{"formula": "O_i at the asymmetric 64° GB (8 9̄ 1 12)/(3 2 5̄ 1̄8), hcp Ru", "case": "site ranked 1 of 159 from the most stable by a learned potential, 0.8 solute atoms per nm²", "xc": "DFT (PBEsol)", "remark": "not checked against measurements", "segregation energy from its most stable site in bulk Ru (negative if bound) [eV]": -2.87}